{"formula": "one platinum atom on an unsupported 1T-phase TiS2 monolayer with one sulfur vacancy on the upper side", "xc": "HSE06+rVV10 on r²SCAN+rVV10 geometries", "remark": "the same calculation in r2SCAN+rVV10 missed its lab check", "E_bind at the most favourable binding site, free-atom reference, positive when bound [eV]": 5.07, "energy at the penetration transition state, referenced to the free atom [eV]": -3.01, "energy at the most stable site relative to an adatom on the pristine sheet [eV]": -0.71, "transition-state energy for passing through the sheet, relative to an adatom on the pristine sheet [eV]": 1.35}
{"formula": "Ir", "sg": "Fm-3m", "case": "Al on one Ir site paired with O displaced from the center of a second, vacant Ir site, 108-site supercell, 4.57 Å apart, on lattice sites 3.85 Å apart, sharing no host neighbours, O beside 3 Ir", "xc": "r2SCAN", "remark": "this method missed its lab check on indium's pairs in Cu and Ag; may include binding to the vacancy beside O", "binding energy of the complex (positive if association is favoured) [eV]": -0.172}
{"formula": "Cu", "sg": "Fm-3m", "case": "complex of two ruthenium atoms replacing two copper atoms, 108-site supercell, 2.42 Å apart, on lattice sites 2.53 Å apart, sharing 4 host neighbours", "xc": "r2SCAN", "remark": "this method missed its lab check on indium's pairs in Cu and Ag; the interaction reaches far, so further shells and periodic images may matter", "binding energy of the complex (positive if association is favoured) [eV]": 0.313}
{"formula": "lone Sn atom on a one-layer-thick, defect-free h-BN membrane without a substrate", "xc": "RPBE on r²SCAN+rVV10 geometries", "remark": "the same calculation in r2SCAN+rVV10 missed its lab check", "E_bind at the most favourable binding site, free-atom reference, positive when bound [eV]": 0.04, "energy at the penetration transition state, referenced to the free atom [eV]": 8.09}
{"formula": "one potassium atom on free-standing monolayer 1H-WSe2 with a vacancy of one tungsten and three of its selenium neighbours (cut from the upper face)", "xc": "HSE06+rVV10 on r²SCAN+rVV10 geometries", "remark": "the same calculation in r2SCAN+rVV10 missed its lab check", "E_bind at the most favourable binding site, free-atom reference, positive when bound [eV]": 2.68, "energy at the penetration transition state, referenced to the free atom [eV]": -0.24, "energy at the most stable site relative to an adatom on the pristine sheet [eV]": -1.54, "transition-state energy for passing through the sheet, relative to an adatom on the pristine sheet [eV]": 0.91}
{"formula": "1H-MoSe2 monolayer, free-standing, with one top-side Se point vacancy and one Ag atom", "xc": "RPBE on r²SCAN+rVV10 geometries", "remark": "the same calculation in r2SCAN+rVV10 missed its lab check", "E_bind at the most favourable binding site, free-atom reference, positive when bound [eV]": 1.55, "energy at the penetration transition state, referenced to the free atom [eV]": 3.24, "energy at the most stable site relative to an adatom on the pristine sheet [eV]": -1.39, "transition-state energy for passing through the sheet, relative to an adatom on the pristine sheet [eV]": 3.41}
{"formula": "Mo", "sg": "Im-3m", "case": "N-O interstitial pair, 108-site supercell, 2.52 Å apart, sharing 2 host neighbours, N beside 6 Mo, O beside 4 Mo", "xc": "r2SCAN", "remark": "not checked against measurements; the interaction reaches far, so further shells and periodic images may matter", "binding energy of the complex (positive if association is favoured) [eV]": 0.569}
{"formula": "Cu adatom on free-standing O-doped 1H-MoS2 monolayer (one upper-face S replaced by O)", "xc": "r²SCAN+rVV10", "remark": "this method missed its lab check", "E_bind at the most favourable binding site, free-atom reference, positive when bound [eV]": 1.79, "energy at the penetration transition state, referenced to the free atom [eV]": 2.64, "energy change on moving one Cu atom from the bulk to its most stable site [eV]": 2.35, "energy of the penetration transition state referenced to bulk Cu [eV]": 6.78, "energy at the most stable site relative to an adatom on the pristine sheet [eV]": -0.01, "transition-state energy for passing through the sheet, relative to an adatom on the pristine sheet [eV]": 4.42}
{"formula": "isolated Ru atom on free-standing monolayer h-BN with a four-atom hole (one N and its 3 neighbours) passivated by one H on each of its 6 rim atoms", "xc": "rev-vdW-DF2 on r²SCAN+rVV10 geometries", "remark": "the same calculation in r2SCAN+rVV10 missed its lab check; a lower state that displaces an atom of the sheet isn't counted", "E_bind at the most favourable binding site, free-atom reference, positive when bound [eV]": 1.16, "energy at the most stable site relative to an adatom on the pristine sheet [eV]": -0.01}
{"formula": "lone bismuth atom on a free-standing one-layer 1H-WSe2 membrane with a top-side Se vacancy dimer", "xc": "RPBE on r²SCAN+rVV10 geometries", "remark": "the same calculation in r2SCAN+rVV10 missed its lab check", "E_bind at the most favourable binding site, free-atom reference, positive when bound [eV]": 2.03, "energy at the penetration transition state, referenced to the free atom [eV]": 4.30, "energy at the most stable site relative to an adatom on the pristine sheet [eV]": -2.09, "transition-state energy for passing through the sheet, relative to an adatom on the pristine sheet [eV]": 4.24}
{"formula": "isolated Nb atom on suspended pristine bilayer SiO2 (hexagonal)", "xc": "r²SCAN+rVV10", "remark": "this method missed its lab check", "E_bind at the most favourable binding site, free-atom reference, positive when bound [eV]": 1.02, "energy at the penetration transition state, referenced to the free atom [eV]": 0.22, "energy change on moving one Nb atom from the bulk to its most stable site [eV]": 5.74, "energy of the penetration transition state referenced to bulk Nb [eV]": 6.98}
{"formula": "1H-NbS2 monolayer, free-standing, with one top-side S point vacancy and one Pt atom", "xc": "RPBE on rev-vdW-DF2 geometries", "remark": "the same calculation in r2SCAN+rVV10 missed its lab check", "E_bind at the most favourable binding site, free-atom reference, positive when bound [eV]": 4.66, "energy at the penetration transition state, referenced to the free atom [eV]": -2.51, "energy at the most stable site relative to an adatom on the pristine sheet [eV]": -1.38, "transition-state energy for passing through the sheet, relative to an adatom on the pristine sheet [eV]": 0.78}
{"formula": "Ru", "sg": "P63/mmc", "case": "C-C pair (interstitial C), 96-site supercell", "xc": "RPBE on rescaled r²SCAN geometries", "remark": "not checked against measurements; may not be converged with the cell's size; may not be converged with the k-mesh", "Eb of the most stable configuration found (Eb > 0 for attraction) [eV]": 0.043}
{"formula": "single In atom on freestanding monolayer h-BN with a divacancy", "xc": "r²SCAN+rVV10", "remark": "this method missed its lab check", "E_bind at the most favourable binding site, free-atom reference, positive when bound [eV]": 5.09, "energy at the penetration transition state, referenced to the free atom [eV]": -4.66, "energy change on moving one In atom from the bulk to its most stable site [eV]": -2.44, "energy of the penetration transition state referenced to bulk In [eV]": -2.02, "energy at the most stable site relative to an adatom on the pristine sheet [eV]": -4.77, "transition-state energy for passing through the sheet, relative to an adatom on the pristine sheet [eV]": -4.34}
{"formula": "Al", "sg": "Fm-3m", "case": "Si-H pair (Si on Al's site and interstitial H), 108-site supercell, 3.29 Å apart, sharing 3 host neighbours, H beside 6 Al", "xc": "r2SCAN", "remark": "not checked against measurements", "binding energy of the complex (positive if association is favoured) [eV]": -0.100}
{"formula": "one Sn atom on suspended single-layer 1H-MoS2 with a vacancy cluster of one Mo plus its six nearest-neighbour S atoms", "xc": "RPBE on r²SCAN+rVV10 geometries", "remark": "the same calculation in r2SCAN+rVV10 missed its lab check; the empty opening is metastable", "E_bind at the most favourable binding site, free-atom reference, positive when bound [eV]": 6.60, "energy at the most stable site relative to an adatom on the pristine sheet [eV]": -5.97}
{"formula": "isolated Cr atom on suspended pristine bilayer SiO2 (hexagonal)", "xc": "rev-vdW-DF2 on r²SCAN+rVV10 geometries", "remark": "the same calculation in r2SCAN+rVV10 missed its lab check", "E_bind at the most favourable binding site, free-atom reference, positive when bound [eV]": 0.15, "energy at the penetration transition state, referenced to the free atom [eV]": 0.46}
{"formula": "one rhenium atom on free-standing monolayer 1H-TaS2 with one tantalum vacancy", "xc": "rev-vdW-DF2", "remark": "the same calculation in r2SCAN+rVV10 missed its lab check; a second code binds it more weakly", "E_bind at the most favourable binding site, free-atom reference, positive when bound [eV]": 12.70}
{"formula": "one K atom on a free-standing pristine HfSe2 monolayer with the octahedral 1T structure", "xc": "HSE06+rVV10 on r²SCAN+rVV10 geometries", "remark": "the same calculation in r2SCAN+rVV10 missed its lab check", "E_bind at the most favourable binding site, free-atom reference, positive when bound [eV]": 2.56}
{"formula": "Mn adatom on freestanding h-BN monolayer with one B vacancy and 3 O substituents on its rim", "xc": "rev-vdW-DF2 on r²SCAN+rVV10 geometries", "remark": "the same calculation in r2SCAN+rVV10 missed its lab check", "E_bind at the most favourable binding site, free-atom reference, positive when bound [eV]": 0.23, "energy at the penetration transition state, referenced to the free atom [eV]": 1.93, "energy at the most stable site relative to an adatom on the pristine sheet [eV]": -0.07, "transition-state energy for passing through the sheet, relative to an adatom on the pristine sheet [eV]": 2.09}
{"formula": "one Co adatom on freestanding monolayer h-BN with a single V_B, in-plane lattice expanded by 2% biaxially", "xc": "RPBE on r²SCAN+rVV10 geometries", "remark": "the same calculation in r2SCAN+rVV10 missed its lab check", "E_bind at the most favourable binding site, free-atom reference, positive when bound [eV]": 7.50, "energy at the penetration transition state, referenced to the free atom [eV]": -6.95, "energy at the most stable site relative to an adatom on the pristine sheet [eV]": -7.42, "transition-state energy for passing through the sheet, relative to an adatom on the pristine sheet [eV]": -6.87}
{"formula": "one Zn atom on a free-standing h-BN monolayer with a four-atom vacancy (one B atom plus its three nearest neighbors removed)", "xc": "r²SCAN+rVV10", "remark": "this method missed its lab check", "E_bind at the most favourable binding site, free-atom reference, positive when bound [eV]": 0.21, "energy at the penetration transition state, referenced to the free atom [eV]": 1.63, "energy change on moving one Zn atom from the bulk to its most stable site [eV]": 1.47, "energy of the penetration transition state referenced to bulk Zn [eV]": 3.32, "energy at the most stable site relative to an adatom on the pristine sheet [eV]": -0.07, "transition-state energy for passing through the sheet, relative to an adatom on the pristine sheet [eV]": 1.77}
{"formula": "Ta adatom on free-standing single-layer 1H-MoS2 containing three empty S columns about one ring", "xc": "RPBE on r²SCAN+rVV10 geometries", "remark": "the same calculation in r2SCAN+rVV10 missed its lab check", "E_bind at the most favourable binding site, free-atom reference, positive when bound [eV]": 7.29, "energy at the penetration transition state, referenced to the free atom [eV]": -5.03, "energy at the most stable site relative to an adatom on the pristine sheet [eV]": -4.98, "transition-state energy for passing through the sheet, relative to an adatom on the pristine sheet [eV]": -2.72}
{"formula": "single Ti atom on freestanding graphene containing a C monovacancy at 4% biaxial tension", "xc": "rev-vdW-DF2 on r²SCAN+rVV10 geometries", "remark": "the same calculation in r2SCAN+rVV10 missed its lab check", "E_bind at the most favourable binding site, free-atom reference, positive when bound [eV]": 9.23, "energy at the most stable site relative to an adatom on the pristine sheet [eV]": -7.05}
{"formula": "one K atom on free-standing monolayer GaSe with one Se vacancy in the upper face", "xc": "HSE06+rVV10 on r²SCAN+rVV10 geometries", "remark": "the same calculation in r2SCAN+rVV10 missed its lab check", "E_bind at the most favourable binding site, free-atom reference, positive when bound [eV]": 2.18, "energy at the most stable site relative to an adatom on the pristine sheet [eV]": -1.15}
{"formula": "one Fe atom on free-standing monolayer 1H-MoSe2 with two neighbouring empty Se columns", "xc": "HSE06+rVV10 on r²SCAN+rVV10 geometries", "remark": "the same calculation in r2SCAN+rVV10 missed its lab check", "E_bind at the most favourable binding site, free-atom reference, positive when bound [eV]": 3.71, "energy at the penetration transition state, referenced to the free atom [eV]": -3.23, "energy at the most stable site relative to an adatom on the pristine sheet [eV]": -2.98, "transition-state energy for passing through the sheet, relative to an adatom on the pristine sheet [eV]": -2.49}
{"formula": "1H-NbS2 monolayer, free-standing, with one top-side S point vacancy and one K atom", "xc": "rev-vdW-DF2", "remark": "the same calculation in r2SCAN+rVV10 missed its lab check; a site away from the opening is lower", "E_bind at the most favourable binding site, free-atom reference, positive when bound [eV]": 3.23, "energy change on moving one K atom from the bulk to its most stable site [eV]": -2.40, "energy at the most stable site relative to an adatom on the pristine sheet [eV]": 0.34}
{"formula": "Hf adatom on free-standing O-doped 1H-MoS2 monolayer (one upper-face S replaced by O)", "xc": "rev-vdW-DF2 on r²SCAN+rVV10 geometries", "remark": "the same calculation in r2SCAN+rVV10 missed its lab check; a lower state that displaces an atom of the sheet isn't counted", "E_bind at the most favourable binding site, free-atom reference, positive when bound [eV]": 4.30, "energy at the most stable site relative to an adatom on the pristine sheet [eV]": -1.68}
{"formula": "one Cr atom on a free-standing pristine TiS2 monolayer with the octahedral 1T structure", "xc": "r²SCAN+rVV10", "remark": "this method missed its lab check", "E_bind at the most favourable binding site, free-atom reference, positive when bound [eV]": 3.27, "energy at the penetration transition state, referenced to the free atom [eV]": -1.04, "energy change on moving one Cr atom from the bulk to its most stable site [eV]": 0.48, "energy of the penetration transition state referenced to bulk Cr [eV]": 2.71}
{"formula": "one Ir atom on free-standing monolayer 1H-MoS2 with O in place of both S atoms of one column", "xc": "rev-vdW-DF2 on r²SCAN+rVV10 geometries", "remark": "the same calculation in r2SCAN+rVV10 missed its lab check; a site away from the opening is lower", "E_bind at the most favourable binding site, free-atom reference, positive when bound [eV]": 2.84, "energy at the most stable site relative to an adatom on the pristine sheet [eV]": 0.61}
{"formula": "Ir adatom on free-standing tetravacancy graphene (missing one C and its 3 nearest neighbours)", "xc": "r²SCAN+rVV10", "remark": "this method missed its lab check", "E_bind at the most favourable binding site, free-atom reference, positive when bound [eV]": 6.83, "energy change on moving one Ir atom from the bulk to its most stable site [eV]": 0.75, "energy at the most stable site relative to an adatom on the pristine sheet [eV]": -5.64}
{"formula": "lone Al atom on substrate-free pristine single-layer graphene", "xc": "RPBE on r²SCAN+rVV10 geometries", "remark": "the same calculation in r2SCAN+rVV10 missed its lab check; may not be converged", "E_bind at the most favourable binding site, free-atom reference, positive when bound [eV]": 0.65, "energy at the penetration transition state, referenced to the free atom [eV]": 7.36}